Computed values

Gd1 Pd2 Ru2 Y1 (space group Imm2, no. 44), (1,1) superlattice by GGA-PBEsol -> mean distance from Gd to its 16 nearest neighbours 3.157 Å